The reaction PH3(g) + Cl* → PH2* + HCl(g) (exchange with a surface group; the two bonds swap partners) at a surface Si atom that is rebonded to a step on chlorine-covered silicon (001)-2×1 surface containing rebonded SB steps (cell cross-section 4.73 nm² parallel to the surface) was studied in RPBE//r²SCAN+rVV10 (remark: not checked against measurements), where its adsorption energy of the reactant before it reacts (negative values mean binding) equals 0.31 eV, its E<sub>rxn</sub> (separated products vs. separated reactants) equals 0.55 eV and its E<sub>rxn</sub> with the gaseous product still adsorbed, relative to the separated reactants equals 1.36 eV.

The reaction GeCl2(g) → GeCl2* (addition to dangling bonds; the Ge atom bridges the two sites) at the two atoms of one dimer (bare Ge and bare Ge) on otherwise Cl-covered Si(001)-2×1 (2.36 nm² cell) was studied in rev-vdW-DF2//r²SCAN+rVV10 (remark: not checked against measurements; one of the step's bonds has already formed), where its adsorption energy of the reactant before it reacts (negative values mean binding) equals -0.68 eV.

The reaction O-SiHCl2* + H → O-SiHCl* + HCl (ligand's removal by a hydrogen atom; following O-H* + SiHCl3 → O-SiHCl2* + HCl; the grafted Si is bonded to one O of the surface) on α-cristobalite SiO<sub>2</sub>(101) with a single-silanol surface concentration of 4.9 × 10¹⁴ cm⁻² (calculated in a cell of 1.63 square nanometers) was studied in HSE06-D3(BJ)//r²SCAN+rVV10 (remark: not checked against measurements; no other adsorption site was searched), where its ΔE<sub>ads</sub> of the pre-reaction complex (negative when bound) equals -0.03 eV.

Within ωB97M-V//r²SCAN+rVV10, the reaction SiH4(g) → SiH3* + H* (dissociative adsorption; SiH3 goes to the C atom and H to the Si atom) at two bonded surface atoms (bare Si and bare C) on 4H-SiC(11-20) with H on all other sites (cell cross-section 1.07 nm² parallel to the surface) (remark: not checked against measurements) is found to have an adsorption energy of the reactant before it reacts (negative values mean binding) of -0.44 eV and a reaction energy ΔE, separated reactants → product of -2.89 eV.

Within r²SCAN+rVV10, the etch step (*N)2(*NH)SnF + HF(g) → (*N)2SnF2···*NH2 (HF adding across the Sn-N back bond (to *NH); Sn in place of the reacting Si atom) on β-Si<sub>3</sub>N<sub>4</sub>(0001) surface with 6.0 NH<sub>2</sub> groups and 6.0 NH groups per nm² (computational cell spanning 1.50 nm² in the surface plane) (remark: not checked against measurements) is found to have a ΔE<sub>ads</sub> prior to reaction (< 0 when bound) of -0.79 eV and a ΔE (separated reactants → product) of -1.29 eV.

The reaction Si2H6(g) → SiH3* + SiH3* (dissociative adsorption) at the two atoms of one dimer (bare Si and bare Si) on otherwise H-covered Si(001)-2×1, with one Sn atom in the nearest like top site that isn't bonded to the site (2.36 nm² cell) was studied in RPBE//r²SCAN+rVV10 (remark: not checked against measurements), where its adsorption energy of the reactant before it reacts (negative values mean binding) equals 0.16 eV and its reaction energy ΔE, separated reactants → product equals -1.86 eV.

The reaction SiCl4(g) → SiCl3* + Cl* (dissociative adsorption) at the two atoms of one dimer (bare Ge and bare Ge) on otherwise H-covered Ge(001)-2×1 (2.56 nm² cell) was studied in RPBE//r²SCAN+rVV10 (remark: not checked against measurements), where its adsorption energy of the reactant before it reacts (negative values mean binding) equals 0.29 eV and its reaction energy ΔE, separated reactants → product equals -0.71 eV.

Within HSE06-D3(BJ)//r²SCAN+rVV10, the etch step PF3(g) → F (on 1 Hf) + PF2 (on 1 O) (PF3 breaking its P-F bond) on bare amorphous HfO2 (1.19 nm² cell) (remark: not checked against measurements; one patch of a glass that a learned potential made) is found to have a ΔE<sub>ads</sub> before reaction (negative if bound) of -0.81 eV and a ΔE<sub>rxn</sub> (separated reactants → product) of -2.11 eV.